With rev-vdW-DF2, we obtain for the reaction MoO2F2(g) + 3 H2(g) → Mo(s) + 2 H2O(g) + 2 HF(g) (remark: this method missed its lab check, putting depositions too far uphill) a reaction energy (electronic) of 0.43 eV, a free energy of reaction, ΔG_r, at 200 °C and a partial pressure of 1 bar for each gas of 0.76 eV, a free energy of reaction, ΔG_r, at 300 °C and a partial pressure of 1 bar for each gas of 0.73 eV and a free energy of reaction, ΔG_r, at 400 °C and a partial pressure of 1 bar for each gas of 0.70 eV.